Computed values

| Crystal | Space group | System | Theory | Remark | Result |
|---|---|---|---|---|---|
| GaSiO3 | P-31m | (11-20) surface, 4.7 Å film | HSE06 | - | mean nearest-neighbor separation 1.721 Å; extent of the slab's atomic coordinates along the surface normal 4.247 Å; closest atom–atom distance 1.636 Å |
| Pt2SSe2Te | Pm, No. 6 | neutral interstitial Se (Se_{i}), 24-site supercell, all Δμ = 0 relative to the elemental phases | HSE06+D3(BJ) | doubtful: it includes the strain energy of another functional's geometry | defect formation enthalpy ΔHf 1.67 eV |
| V2TaMoS8 | Imm2, No. 44 | - | PBEsol+DMFT | - | theoretical bandgap 0.00 eV |
| In2GaAlN4 | Amm2 | neutral In vacancy, 32-atom cell | PBEsol | - | total magnetic moment per cell 3 μB; largest local magnetic moment (spin contribution) 0.574 μB |